Computed values

1. bare TiN(100) surface, surface Ti atom (bonded to 5 N and H, and to C of the adsorbate; 0.1 Å below the adsorbate-free surface's top heavy atom) beside the adsorbed product of the step AlMe2* → AlMe* + Me* (earlier: AlMe3 monomer dissociates at its bond to Me), coverage 0.86 per nm²: r²SCAN on r²SCAN+rVV10 geometries (remark: the program warned about the relaxation's electronic state; the product may have lower forms) net Bader charge of the titanium atom in the ground state 1.85 e, Bader charge on Ti in the core-hole state, including the charge of the hole 1.48 e
2. (101) face of alpha-cristobalite SiO2 carrying 4.9 hydroxyls per square nanometre as single silanols, Ti atom (in C9H17N2O3Ti; bonded to 2 N and C, and to O of the surface) of the adsorbed product of the step O-Ti(C5H5)(NMe2)2* + O3 → O-Ti(NMe2)2(C5H5O3)* (earlier: TiCp(NMe2)3 binds at O-H and loses NMe2 as HNMe2), coverage 0.61 per nm²: r²SCAN on r²SCAN+rVV10 geometries (remark: the product may have lower forms) net Bader charge of the titanium atom in the ground state 2.02 e, Bader charge on Ti in the core-hole state, including the charge of the hole 1.74 e, Bader electrons gained by the adsorbate upon core-hole creation (overestimates the charge transfer) 0.25
3. wurtzite AlN, Sc–Ti defect pair (Sc(Al)–Ti(Al)), charge +1, atom: Ti with 4 N at 1.90 to 1.94 Å, part of the defect: r2SCAN meta-GGA net Bader charge on Ti in the ground state 1.99 e
4. interstitial Ti atom in organosilicate glass (SiCOH) with 25% CH2 bridges, charge 0, mean over cells' lowest sites: r2SCAN meta-GGA (remark: the glass is a bond-switching model) atoms-in-molecules (AIM) charge on Ti 1.42 e, net spin magnetization 2 Bohr magnetons
5. NbAl3 (space group I4/mmm), Ti diffusion via vacancies, on Al's site, paired with a vacancy of Al: r2SCAN meta-GGA net Bader charge of the Ti atom in the transition state 1.07 e, magnetic moment of Ti at the transition state 0 Bohr magnetons, defect relaxation volume in the saddle-point configuration 2.1 Å^3, d_min(Ti-Al) at the TS 2.73 Å, d_min(Ti-Nb) at the TS 2.80 Å
6. bare C54-TiSi2(001), surface Ti atom (bonded to 8 Si, and to O and C of the adsorbate; level with the adsorbate-free surface's top heavy atom) beside reacted W(CO)6 (split into C6O5W (on Si and Ti) and O (on Si and Ti)), coverage 0.64 per nm²: r²SCAN on r²SCAN+rVV10 geometries (remark: the thin slab distorts; the surface is metastable, as it has a lower form; other products may be lower) net Bader charge of the titanium atom in the ground state 1.35 e, Bader charge on Ti in the core-hole state, including the charge of the hole 0.95 e
7. clean β-Si3N4(0001) slab, Ti atom (bonded to 4 O, and to N of the surface) of intact adsorbed Ti(OiPr)4, coverage 0.67 per nm²: r²SCAN on r²SCAN+rVV10 geometries (remark: the surface is metastable, as it has a lower form) net Bader charge of the titanium atom in the ground state 2.22 e
8. Ru2Al3 (space group I4/mmm), Ti substituting for Al (Ti(Al)), the lowest of the inequivalent sites: r2SCAN meta-GGA partial charge on titanium from Bader analysis 1.49 e, Ti site moment, m(Ti) 0 Bohr magnetons, V_rel 2.3 Å^3, d_min(Ti-Ru) 2.66 Å, d_min(Ti-Al) 2.80 Å
9. hydroxylated anatase TiO2(001) at a terminal OH coverage of 4.7 nm⁻², surface Ti atom (bonded to 5 O, and to O of the adsorbate; 1.5 Å below the adsorbate-free surface's top heavy atom) beside the adsorbed product of the step O-H* + Ti(OMe)4 → O-Ti(OMe)3* + MeOH, coverage 0.78 per nm²: r²SCAN on r²SCAN+rVV10 geometries (remark: the real surface's full reconstruction is left out; the product may have lower forms) net Bader charge of the titanium atom in the ground state 2.34 e, Bader charge on Ti in the core-hole state, including the charge of the hole 2.12 e
10. bare m-ZrO2(-111) surface, Ti atom (in I3Ti; bonded to 3 I, and to 2 O of the surface) of reacted TiI4 (split into I3Ti (on O and Zr) and I (on Zr)), coverage 0.75 per nm²: r²SCAN on r²SCAN+rVV10 geometries (remark: other products may be lower; less sure, as electrons probably drifted into a level that the hole pulls down) Bader charge on Ti in the core-hole state, including the charge of the hole 1.65 e, Bader electrons gained by the adsorbate upon core-hole creation (overestimates the charge transfer) 0.56
11. titanium interstitial in amorphous Ru50Zr50, relaxed from the largest voids, mean over sites: r2SCAN meta-GGA (remark: a learned potential made the glass) q_Bader(Ti) at the lowest-barrier saddle point 0.89 e, atoms-in-molecules (AIM) volume of Ti at the saddle of the easiest diffusion jump 12.5 Å^3, magnetic moment of Ti at the saddle point of the lowest-barrier hop 0 Bohr magnetons, nearest-neighbor distance of Ti at the saddle point of the lowest-barrier hop 2.31 Å
12. 4H-SiC, Ti–C defect pair (Ti(Si)–C(i)), 4H polytype, charge -2, on the Si site with 4 C at 1.88 to 1.89 Å and the C site with 4 Si at 1.88 to 1.90 Å, atom: Ti with 5 C at 1.96 to 2.07 Å, part of the defect: r2SCAN meta-GGA net Bader charge on Ti in the ground state 1.71 e